Calculated properties

- MnPt2Zn8 intermetallic [Immm, no. 71], (010) face, slab thickness = 10.5 Å: r²SCAN (remark: not the ground state) mean NN distance 2.579 Å, film thickness (nucleus to nucleus) 9.728 Å, minimum atomic pair distance r_min 2.526 Å
- NaBa2O6I [Fm-3m, no. 225], (110) face, slab thickness = 11.7 Å: HSE mean NN distance 2.084 Å, film thickness (nucleus to nucleus) 11.15 Å, minimum atomic pair distance r_min 1.828 Å
- Ni2Si (dinickel silicide) [P4/nmm, no. 129], (100) face, slab thickness = 15.3 Å: r²SCAN mean NN distance 2.235 Å, film thickness (nucleus to nucleus) 13.71 Å, minimum atomic pair distance r_min 2.208 Å
- In3GaN2As2 [Cm, no. 8], (010) face, slab thickness = 3.8 Å: r²SCAN mean NN distance 2.101 Å, film thickness (nucleus to nucleus) 3.764 Å, minimum atomic pair distance r_min 1.853 Å